formula, space group, case, functional, calculated VBM–CBM gap [eV], experiment
orthorhombic tridymite (silicon dioxide), No. 20, +0.5% equibiaxial strain in (001), LDA, 5.84, unstrained SiO2 (phase not stated): band gap 9.0 eV (300 K)
orthorhombic NbTaGe, No. 69, -1% strain applied along the [001] axis, r²SCAN+D3(BJ)+SOC, 0.00, -
orthorhombic Pt3Ag, No. 47, -, rMS-RPBEl, 0.00, -
rhombohedral Zn3GaHf2, No. 166, -, HSE06, 0.00, -
TlSe-type InGaTe2, I4/mcm, -, LDA, 0.00, -
LaTaAs, P4/nmm, -, HSEsol, 0.00, -
orthorhombic W3TiSi8, No. 47, -, HSE12s, 0.00, -
PtSn3S8, R-3m, -, DD-r²SCANH, 2.00, -
monoclinic Ba2SeSI2, No. 5, -, HSE06, 2.12, -
tetragonal ordered Sr0.5Ca0.5Te, No. 123, -, GLLB-SC, 3.36, -
hexagonal Au3V4, No. 191, -, HSE06, 0.00, -
hexagonal Ta2BP, No. 194, -, LDA, 0.00, -